Simulation summary

According to DFT-HSE06, missing O atom near the interface of amorphous La2O3 with amorphous HfO2 (distance to interface 1 = 1.3 Å, in a-HfO2, nearest neighbors 3 × Hf, 1 × La) (remark: one site in one model; a metastable level; the glass itself may hold the carrier; not converged with the cell's size; this method missed its lab check; includes rebonding) has a Franck–Condon (vertical) transition level from charge -1 to -2, above Ev of a-La2O3 of 5.06 eV, an ionic relaxation energy in charge state -2 after a vertical transition from charge state -1 of 0.92 eV, a Franck–Condon (vertical) transition level from charge -2 to -1, above Ev of a-La2O3 of 3.34 eV, an ionic relaxation energy in charge state -1 after a vertical transition from charge state -2 of 0.80 eV and a ΔQ (-1/-2) of 19.4 amu^½ Å.

According to DFT-HSE06, an O vacancy near the interface of amorphous La2O3 on amorphous SiO2 (3.3 Å into the amorphous SiO2 from interface 1, at a site bonded to 2 Si) (remark: one site in one model; a metastable level; this method missed its lab check; includes rebonding) has a Franck–Condon (vertical) transition level from charge +1 to 0, above Ev of a-La2O3 of 3.48 eV, an ionic relaxation energy in charge state 0 after a vertical transition from charge state +1 of 3.21 eV and a ΔQ (+1/0) of 10.9 amu^½ Å.